Formula	Symmetry	System	Method	Remark	Result
Fe in place of Li at the 180° domain wall on (11-20) in R3c LiNbO3	-	the Y wall, charge +2, defect at (0.25, 0.25, 0.25) of the non-polar parent's rhombohedral cell, one defect per 82 Å² of wall	r2SCAN+rVV10	not checked against measurements	energy barrier for moving the defect-free domain wall over the same wall area 0.212 eV
interstitial O in a non-crystalline In-Ga-Zn mixed oxide (In:Ga:Zn = 2:1:2 by moles of metal)	-	at a site where it rests at charge 0 as a peroxide ion, with O bonded to Zn at 2.10 Å, In at 2.20 Å, In at 2.21 Å, and O bonded to In at 2.28 Å, In at 2.41 Å, In at 2.51 Å, Fermi level at the conduction band minimum, against ½O2	DD-PBE0	a learned potential made the glass; not checked against measurements, and a related check on crystals missed; one site in one model	E^f (q = 0) 0.95 eV; E^f (q = -2) -1.55 eV
quartz (SiO<sub>2</sub>)	P3<sub>2</sub>21	interstitial F atom complexed with an interstitial H atom, charge 0, C1 symmetry, local vibrational mode: the highest of 3, mainly a stretch of O-H	PBEsol at r2SCAN's lattice	-	vibrational wavenumber in the harmonic approximation using a cell with 72 sites and a single k point 3381 1/cm
N on O's site in amorphous In-Ga-Zn oxide (In:Ga:Zn = 1:1:2)	-	at an O site originally bonded to Zn at 1.94 Å, Zn at 2.00 Å, In at 2.12 Å, Ga at 2.14 Å	DFT-HSE06	a learned potential made the glass; not checked against measurements, and a related check on crystals missed; one site in one model	(-1/+1) transition level above the valence band 1.23 eV
strained Si<sub>0.75</sub>Ge<sub>0.25</sub>(001)-(2×1):H, lattice-matched in plane to Si (strain −1.0%)	-	reaction H* + H* → H2(g) (recombinative desorption) at the two atoms of one dimer (Ge-H and Ge-H), periodic surface cell, 2.36 nm²	r2SCAN+rVV10	one random arrangement of the alloy	ΔE<sub>ZPE</sub> of activation -0.11 eV; change in zero-point energy on reaction to the separated products -0.14 eV
hexagonal GaN	-	interstitial As atom	DFT-HSE06	a lower state may be missing; a further charge may be stable; this method missed its lab check	max. stable charge state q 3 e; lower limit of the stable charge states -1 e
amorphous InGaZnO4 of low density (5.24 g/cm³)	-	Ga atom (neighbours O at 1.96, 1.97, 2.00 and 2.01 Å; H at 1.58 Å; nearest metal Zn at 2.93 Å; 1.58 Å from the defect) at interstitial H (charge -1; as H on metal; nearest metals Ga at 1.6 Å, In at 2.7 Å, Ga at 2.7 Å, Ga at 2.9 Å and Zn at 2.9 Å)	DFT-r2SCAN	such values missed their lab check; a learned potential made the glass; usually not the lowest form at this charge	⁷¹Ga QCC (C_Q) -29.6 MHz; EFG asymmetry parameter η 0.74
a-InGaZnO (In:Ga:Zn = 10:1:1)	-	O atom (bonded to 4 In; 3.06 Å from the defect) at an O vacancy holding one H (charge +1; as H on metal; the missing O was bonded to 3 In; nearest metals In at 2.0 Å, In at 2.3 Å, In at 2.4 Å, In at 3.1 Å and In at 3.6 Å)	DFT-r2SCAN	not checked against measurements; a learned potential made the glass; without the cell's charged background, about 0.2 eV higher per unit of positive charge; with the core hole its sign may differ	initial-state O 1s core-level binding energy shift relative to the O average in the defect-free film 0.17 eV; O 1s binding energy shift without final-state effects, relative to the same atom in the absence of the defect 0.01 eV
adsorbate-free Mo(110)	-	surface Mo atom (bonded to 10 Mo, and to C of the adsorbate; level with the adsorbate-free surface's top heavy atom; one of 2 alike) beside the adsorbed product of the step Et* → CH2=CH2* + H* (earlier: Et is adsorbed alone), at a coverage of 0.89/nm²	r2SCAN+rVV10	the product may have lower forms	smallest bonded Mo–Mo distance 2.67 Å; maximum bond distance r<sub>max</sub>(Mo–Mo) 3.16 Å; Mo–C(ads) bond length 2.49 Å
lone Cu adatom on the Ir-alloyed W(110) surface, with Ir in 25% of top-layer sites	-	-	RPBE	not checked against measurements; the added element's arrangement is assumed	lowest-barrier direction's hop activation energy 0.292 eV
In<sub>2</sub>O<sub>3</sub> (amorphous)	-	In atom (neighbours O at 2.09, 2.23, 2.24, 2.34 and 2.58 Å; H at 1.83 Å; nearest metal In at 3.19 Å; 1.83 Å from the defect) at an O vacancy holding one H (charge -1; as H on metal; the missing O was bonded to 3 In; nearest metals In at 1.4 Å, In at 1.9 Å, In at 2.3 Å, In at 3.1 Å and In at 3.8 Å)	r2SCAN ΔSCF	not checked against measurements; a learned potential made the glass; metals trap two of the electrons, and in HSE06 such forms are almost never as stable as charge +1; without the cell's charged background, about 0.2 eV higher per unit of positive charge	indium 3d core-level binding energy minus its mean value in the film without defects 0.16 eV
product-side complex on the gas-phase ligand-exchange pathway from TiF<sub>4</sub> + Al(CH<sub>3</sub>)<sub>2</sub>Cl to TiClF<sub>3</sub> + Al(CH<sub>3</sub>)<sub>2</sub>F	-	spin multiplicity 1	r2SCAN-D4//ωB97X-D3(BJ)	not checked against measurements	enthalpy minus the summed enthalpies of the isolated reactants, all at 298 K -105.5 kJ/mol